{"compound": "LaPdNiSb2", "space_group": "P4/nmm", "system": "neutral Sb-on-Pd antisite (Sb_Pd), 30-atom cell", "method": "DFT-r2SCAN", "mean outward displacement of first-shell atoms from the defect site [Å]": 0.281, "maximum host-atom displacement [Å]": 0.290}
{"compound": "ThIrSi3", "space_group": "I4mm", "system": "neutral Si-on-Ir antisite (Si_Ir), 25-atom cell", "method": "DFT-r2SCAN", "mean outward displacement of first-shell atoms from the defect site [Å]": 0.108, "maximum host-atom displacement [Å]": 0.135}
{"compound": "Mn6BGe2", "space_group": "P-62m", "system": "neutral Mn vacancy (V_Mn) (13-fold site), 27-atom cell", "method": "DFT-r2SCAN", "mean outward displacement of first-shell atoms from the defect site [Å]": -0.047, "maximum host-atom displacement [Å]": 0.169}
{"compound": "Mn2FePt2Ni7", "space_group": "Cmmm", "system": "neutral Fe-on-Pt antisite (Fe_Pt), 24-atom cell", "method": "DFT-r2SCAN", "mean outward displacement of first-shell atoms from the defect site [Å]": -0.030, "maximum host-atom displacement [Å]": 0.065}
{"compound": "InAlPAs", "space_group": "Pmm2", "system": "neutral Al vacancy (next to 4 As), 32-atom cell", "method": "DFT-r2SCAN", "mean outward displacement of first-shell atoms from the defect site [Å]": -0.055, "maximum host-atom displacement [Å]": 0.188}
{"compound": "double perovskite Sr2GdRuO6", "system": "neutral Ru vacancy (V_Ru), 40-atom cell", "method": "DFT-PBEsol", "remark": "not the ground state", "mean outward displacement of first-shell atoms from the defect site [Å]": 0.192, "maximum host-atom displacement [Å]": 0.526}
{"compound": "Ca3Mg3In2", "space_group": "P-62m", "system": "neutral In vacancy (V_In), 24-atom cell", "method": "DFT-r2SCAN", "mean outward displacement of first-shell atoms from the defect site [Å]": -0.024, "maximum host-atom displacement [Å]": 0.213}
{"compound": "Rh3Ni", "space_group": "I4/mmm", "system": "neutral Rh vacancy (V_Rh) (site 1 of 2), 32-atom cell", "method": "DFT-r2SCAN", "mean outward displacement of first-shell atoms from the defect site [Å]": -0.024, "maximum host-atom displacement [Å]": 0.029}
{"compound": "V5Au", "space_group": "Cmmm", "system": "neutral Au vacancy (Vac_Au), 24-atom cell", "method": "DFT-r2SCAN", "mean outward displacement of first-shell atoms from the defect site [Å]": -0.075, "maximum host-atom displacement [Å]": 0.209}
{"compound": "Mn2CoAl3", "space_group": "P4/mmm", "system": "neutral Co vacancy (V_Co), 24-atom cell", "method": "DFT-r2SCAN", "mean outward displacement of first-shell atoms from the defect site [Å]": -0.041, "maximum host-atom displacement [Å]": 0.068}
{"compound": "Y8GeAs3Te3", "space_group": "R-3m", "system": "neutral Y vacancy (V_Y) (6-fold site), 30-atom cell", "method": "DFT-r2SCAN", "mean outward displacement of first-shell atoms from the defect site [Å]": -0.012, "maximum host-atom displacement [Å]": 0.109}
{"compound": "TaWMo4P6", "space_group": "P1", "system": "neutral Mo vacancy (V_Mo) (site 2 of 4), 36-atom cell", "method": "DFT-r2SCAN", "mean outward displacement of first-shell atoms from the defect site [Å]": -0.021, "maximum host-atom displacement [Å]": 0.052}
{"compound": "TaW3S4Se4", "space_group": "Pmm2", "system": "neutral Se-on-S antisite (Se_S) (next to 1 Ta and 2 W), 24-atom cell", "method": "r²SCAN+D3(BJ)", "mean outward displacement of first-shell atoms from the defect site [Å]": 0.050, "maximum host-atom displacement [Å]": 0.069}
{"compound": "PtPdGe4", "space_group": "R-3m", "system": "neutral Pd-on-Pt antisite, 24-atom cell", "method": "DFT-r2SCAN", "mean outward displacement of first-shell atoms from the defect site [Å]": -0.006, "maximum host-atom displacement [Å]": 0.006}
{"compound": "TiV2", "space_group": "Fd-3m", "system": "neutral V vacancy, 24-atom cell", "method": "DFT-r2SCAN", "mean outward displacement of first-shell atoms from the defect site [Å]": -0.467, "maximum host-atom displacement [Å]": 0.554}
{"compound": "MgCo6SbAs3", "space_group": "P-6m2", "system": "neutral Sb-on-Co antisite (Sb_Co) (4-fold site), 33-atom cell", "method": "DFT-r2SCAN", "mean outward displacement of first-shell atoms from the defect site [Å]": 0.364, "maximum host-atom displacement [Å]": 0.816}
{"compound": "La2Cu2P3", "space_group": "P-1", "system": "neutral Cu vacancy (V_Cu) (5-fold site), 28-atom cell", "method": "DFT-r2SCAN", "mean outward displacement of first-shell atoms from the defect site [Å]": 0.063, "maximum host-atom displacement [Å]": 0.164}
{"compound": "Y5Rh2Pd", "space_group": "Fmmm", "system": "neutral Rh-on-Y antisite (Rh_Y) (9-fold site), 32-atom cell", "method": "DFT-r2SCAN", "mean outward displacement of first-shell atoms from the defect site [Å]": -0.169, "maximum host-atom displacement [Å]": 0.856}
{"compound": "TiPt2Se3Te3", "space_group": "P3m1", "system": "neutral Ti-on-Te antisite (Ti_Te) (site 3 of 3), 36-atom cell", "method": "r²SCAN+D3(BJ)", "mean outward displacement of first-shell atoms from the defect site [Å]": -0.091, "maximum host-atom displacement [Å]": 0.156}
{"compound": "BaMgAuZn", "space_group": "R3m", "system": "neutral Mg-on-Au antisite (Mg_Au), 32-atom cell", "method": "DFT-r2SCAN", "mean outward displacement of first-shell atoms from the defect site [Å]": 0.036, "maximum host-atom displacement [Å]": 0.132}
{"compound": "Nb2CrPt9", "space_group": "P4/mmm", "system": "neutral Cr-on-Pt antisite (Cr_Pt) (site 2 of 4), 24-atom cell", "method": "DFT-r2SCAN", "mean outward displacement of first-shell atoms from the defect site [Å]": -0.009, "maximum host-atom displacement [Å]": 0.059}
{"compound": "Co2AuSn", "space_group": "Pmmm", "system": "neutral Co vacancy (V_Co) (site 1 of 2), under +1% of biaxial strain in the (100) plane ({110} on the underlying tetragonal axes), 32-atom cell", "method": "DFT-PBEsol", "mean outward displacement of first-shell atoms from the defect site [Å]": 0.003, "maximum host-atom displacement [Å]": 0.116}
{"compound": "La3Au3Zn8", "space_group": "P-1", "system": "neutral Zn-on-La antisite (17-fold site), 28-atom cell", "method": "DFT-r2SCAN", "mean outward displacement of first-shell atoms from the defect site [Å]": -0.079, "maximum host-atom displacement [Å]": 0.505}
{"compound": "TlSnCl3", "space_group": "R-3", "system": "neutral Sn vacancy (V_Sn), 30-atom cell", "method": "r²SCAN+rVV10", "mean outward displacement of first-shell atoms from the defect site [Å]": 1.212, "maximum host-atom displacement [Å]": 1.388}
{"compound": "BaBr2F8", "space_group": "I-4", "system": "neutral F vacancy (V_F) (site 1 of 4), 44-atom cell", "method": "DFT-r2SCAN", "mean outward displacement of first-shell atoms from the defect site [Å]": -0.150, "maximum host-atom displacement [Å]": 1.110}
{"compound": "Nb5Ru", "space_group": "P4/mmm", "system": "neutral Nb vacancy (V_Nb) (site 3 of 3), 24-atom cell", "method": "DFT-r2SCAN", "mean outward displacement of first-shell atoms from the defect site [Å]": -0.041, "maximum host-atom displacement [Å]": 0.049}
{"compound": "Ti3ZnC2", "space_group": "P6_3/mmc", "system": "neutral C vacancy (V_C), 48-atom cell", "method": "DFT-r2SCAN", "mean outward displacement of first-shell atoms from the defect site [Å]": 0.063, "maximum host-atom displacement [Å]": 0.067}
{"compound": "WMo2S5Te", "space_group": "P3m1", "system": "neutral Mo-on-W antisite (Mo_W), 63-atom cell", "method": "r²SCAN+rVV10", "mean outward displacement of first-shell atoms from the defect site [Å]": 0.005, "maximum host-atom displacement [Å]": 0.008}
{"compound": "MgMnVP2O8F2", "space_group": "P-1", "system": "neutral F vacancy (Vac_F), 30-atom cell", "method": "DFT-r2SCAN", "mean outward displacement of first-shell atoms from the defect site [Å]": 0.181, "maximum host-atom displacement [Å]": 0.286}
{"compound": "Ti4AuAg", "space_group": "P4/mmm", "system": "neutral Ti vacancy (V_Ti) (next to 4 Ag and 8 Ti), 24-atom cell", "method": "DFT-r2SCAN", "mean outward displacement of first-shell atoms from the defect site [Å]": -0.044, "maximum host-atom displacement [Å]": 0.136}
{"compound": "Ir3Rh5", "space_group": "Pmm2", "system": "neutral Ir vacancy (site 1 of 2), 32-atom cell", "method": "DFT-r2SCAN", "mean outward displacement of first-shell atoms from the defect site [Å]": -0.030, "maximum host-atom displacement [Å]": 0.044}
{"compound": "Y2Sc2GaN5", "space_group": "R-3m", "system": "neutral N vacancy (next to 6 Y), 30-atom cell", "method": "DFT-r2SCAN", "mean outward displacement of first-shell atoms from the defect site [Å]": 0.058, "maximum host-atom displacement [Å]": 0.060}